DFT results

gas-phase reaction MnI(CO)5 → Mn(CO)5 + I; PBE0-D3(BJ); length of the Mn-I bond to the dissociating ligand before dissociation 2.684 Å; cumulative Wiberg-Mayer bond order of the leaving ligand to the remaining fragment 0.43; relaxed force constant of the bond that breaks 124 N/m; q_Bader(LG), reactant (LG = leaving group) -0.39 e; electronic bond dissociation energy without fragment relaxation 250 kJ/mol